DFT results

With HSE06 on r²SCAN geometries, we obtain for a Ga atom (bonded to 4 O; 3.31 Å from the defect) at an O vacancy holding one H (charge -1; as H on metal; the missing O was bonded to 4 Ga; nearest metals Ga at 1.7 Å, Ga at 2.0 Å, Ga at 2.2 Å, Ga at 2.2 Å and Ga at 3.3 Å) in amorphous In-Ga oxide (In:Ga = 1:2) (remark: such values missed their lab check; a learned potential made the glass; it may ionize in a larger cell; metals trap two of the electrons, and in HSE06 such forms are almost never as stable as charge +1) a quadrupole coupling C_Q of ⁷¹Ga of 7.3 MHz.
Calculations on a Ga atom (bonded to 4 O; 3.06 Å from the defect) at interstitial H (charge +1; as a hydroxyl; nearest metals Zn at 2.2 Å, Ga at 2.5 Å, Ga at 2.8 Å, Zn at 2.8 Å and In at 3.0 Å) in amorphous In-Ga-Zn oxide (In:Ga:Zn = 3:1:2) with LAK on r²SCAN geometries (remark: such values missed their lab check; a learned potential made the glass; the sign means little, as η is near 1) yield a quadrupole coupling C_Q of ⁷¹Ga of 11.1 MHz.
With DFT-r2SCAN, we obtain for a Ga atom (neighbours O at 1.79, 1.82 and 1.83 Å; H at 1.84 Å; nearest metal In at 3.15 Å; 1.84 Å from the defect) at an O vacancy holding one H (charge +1; as H on metal; the missing O was bonded to 2 Ga and 1 Zn; nearest metals Zn at 1.9 Å, Ga at 1.9 Å, Ga at 1.9 Å, Ga at 3.2 Å and Ga at 3.4 Å) in amorphous In-Ga-Zn oxide (In:Ga:Zn = 1:1:4) (remark: such values missed their lab check; a learned potential made the glass) a quadrupole coupling C_Q of ⁷¹Ga of 30.9 MHz and a field-gradient asymmetry η of 0.63.
Calculations on a Ga atom (bonded to 4 O; 3.29 Å from the defect) at an O vacancy holding one H (charge -1; as H on metal; the missing O was bonded to 2 In, 1 Ga and 1 Zn; nearest metals In at 1.6 Å, In at 2.0 Å, Zn at 2.2 Å, Ga at 3.3 Å and Ga at 3.4 Å) in amorphous InGaZnO4 with LAK on r²SCAN geometries (remark: such values missed their lab check; a learned potential made the glass; metals trap two of the electrons, and in HSE06 such forms are almost never as stable as charge +1) yield a quadrupole coupling C_Q of ⁷¹Ga of -11.7 MHz.
Calculations on a Ga atom (bonded to 4 O; 3.75 Å from the defect) at interstitial H (charge -1; as H on metal; nearest metals Ga at 1.6 Å, Ga at 2.5 Å, Zn at 2.8 Å, Zn at 2.9 Å and Zn at 3.4 Å) in amorphous In-Ga-Zn oxide (In:Ga:Zn = 1:3:2) with DFT-r2SCAN (remark: such values missed their lab check; a learned potential made the glass; usually not the lowest form at this charge; includes a lasting rearrangement of the glass) yield a quadrupole coupling C_Q of ⁷¹Ga of -19.4 MHz and a field-gradient asymmetry η of 0.62.
Calculations on a Ga atom (bonded to 4 O; 3.74 Å from the defect) at an O vacancy (charge +2; the missing O was bonded to 1 In, 1 Ga and 1 Zn; nearest metals Zn at 2.0 Å, Ga at 2.5 Å, In at 2.5 Å, Zn at 3.2 Å and Ga at 3.6 Å) in amorphous indium gallium zinc oxide with an atomic ratio of In:Ga:Zn = 4:2:3 with DFT-r2SCAN (remark: such values missed their lab check; a learned potential made the glass) yield a quadrupole coupling C_Q of ⁷¹Ga of -11.0 MHz and a field-gradient asymmetry η of 0.66.
With LAK on r²SCAN geometries, we obtain for a Ga atom (bonded to 4 O; 3.85 Å from the defect) at an O vacancy (charge 0; the missing O was bonded to 1 Ga and 2 Zn; nearest metals Ga at 1.5 Å, Zn at 1.6 Å, Zn at 2.0 Å, Ga at 3.1 Å and Zn at 3.6 Å) in amorphous Ga-Zn oxide (Ga:Zn = 1:2) (remark: such values missed their lab check; a learned potential made the glass) a quadrupole coupling C_Q of ⁷¹Ga of 9.6 MHz.
With LAK on r²SCAN geometries, we obtain for a Ga atom (bonded to 6 O at 1.90 to 2.11 Å) in amorphous indium gallium zinc oxide with an atomic ratio of In:Ga:Zn = 4:1:1 (melt-quench model no. 3, without defects) (remark: such values missed their lab check; a learned potential made the glass) a quadrupole coupling C_Q of ⁷¹Ga of -7.8 MHz.
With LAK on r²SCAN geometries, we obtain for a Ga atom (bonded to 5 O; to 6 O without the defect; 2.15 Å from the defect) at an O vacancy (charge +2; the missing O was bonded to 4 Ga; nearest metals Ga at 2.1 Å, Ga at 2.2 Å, Ga at 2.3 Å, Ga at 2.4 Å and Ga at 3.3 Å) in am-Ga2O3 (remark: such values missed their lab check; a learned potential made the glass) a quadrupole coupling C_Q of ⁷¹Ga of -17.3 MHz.
With HSE06 on r²SCAN geometries, we obtain for a Ga atom (bonded to 4 O; 2.31 Å from the defect) at an O vacancy holding two H (charge +2; as one H on metal and a hydroxyl; the missing O was bonded to 3 Ga; nearest metals Ga at 2.0 Å, Ga at 2.2 Å, Ga at 2.6 Å, Ga at 3.2 Å and Ga at 3.4 Å) in indium gallium oxide (amorphous, 1 In per 5 Ga) (remark: such values missed their lab check; a learned potential made the glass; the sign means little, as η is near 1) a quadrupole coupling C_Q of ⁷¹Ga of -6.6 MHz.
Calculations on a Ga atom (bonded to 4 O; 2.50 Å from the defect) at interstitial H (charge -1; as H on metal; nearest metals Zn at 1.8 Å, In at 1.8 Å, Ga at 2.5 Å, Ga at 3.1 Å and In at 3.2 Å) in amorphous indium gallium zinc oxide with an atomic ratio of In:Ga:Zn = 2:2:1 with DFT-r2SCAN (remark: such values missed their lab check; a learned potential made the glass; usually not the lowest form at this charge) yield a quadrupole coupling C_Q of ⁷¹Ga of -13.3 MHz and a field-gradient asymmetry η of 0.63.
Calculations on a Ga atom (bonded to 4 O; 3.61 Å from the defect) at an O vacancy (charge +2; the missing O was bonded to 2 In and 1 Ga; nearest metals Ga at 2.0 Å, In at 2.0 Å, In at 2.9 Å, In at 3.4 Å and Ga at 3.5 Å) in amorphous indium gallium zinc oxide with an atomic ratio of In:Ga:Zn = 1:2:1 with DFT-r2SCAN (remark: such values missed their lab check; a learned potential made the glass; includes a lasting rearrangement of the glass) yield a quadrupole coupling C_Q of ⁷¹Ga of 16.7 MHz and a field-gradient asymmetry η of 0.48.